formula & symmetry & case & theory & remark & result \\
\hline
ordered Sc$_{0.5}$In$_{0.5}$N & P4mm, #99 & neutral vacancy on the indium sublattice (site 1 of 3), 48 atoms/cell & r²SCAN & doubtful: the moment doesn't fit the electron count, so bands are partly filled on this k-mesh & total magnetization of the cell 1.921 μ_B; largest atomic spin magnetic moment 0.212 μ_B \\
InGaBP3 & Imm2 & neutral Ga-on-P antisite (next to 2 B), 30-atom cell, from the pure elements & LDA & doubtful: it includes the strain energy of another functional's geometry & formation enthalpy 0.58 eV \\
AgZr$_2$Sc$_6$ & P-62m, #189 & (10-10) facet, film thickness 14.6 Å & r²SCAN & - & work function 3.61 eV \\
Al$_3$NiY$_3$ & P-1, #2 & copper substitutional on nickel, 1 out of 4 & LDA & - & density of states within about 0.4 eV of the Fermi energy 0.869 states/eV per atom \\
FeGa3 & P42/mnm & Nb substituting for Fe, 1 in 8 & PET-OMat-S (machine-learned potential) & - & ΔE$_{sub}$ 1.61 eV \\
ZrLaGe & I4/mmm, #139 & neutral vacancy on the lanthanum sublattice, 30-atom supercell, referenced to the pure elements & r²SCAN & - & formation enthalpy 2.63 eV \\
aluminum tetraoxycarbide (Al$_4$CO$_4$) & Cmc2$_1$, #36 & sulfur substitutional on carbon, 1 out of 4 & HSE06 & - & ΔE$_{sub}$ 2.99 eV \\
RuYP & P-62m, #189 & neutral hydrogen interstitial defect, 27-atom supercell, referenced to the pure elements & vdW-DF3-opt1 & doubtful: it includes the strain energy of another functional's geometry & formation enthalpy 0.06 eV \\